Ge₄S₃Se₅ (C2); DFT (PBE); calculated band gap 1.80 eV
Nb₂Se₃S, freestanding sheet; DFT (PBEsol) (remark: doubtful); density of states within about 0.4 eV of the Fermi level 0.671 states/eV per atom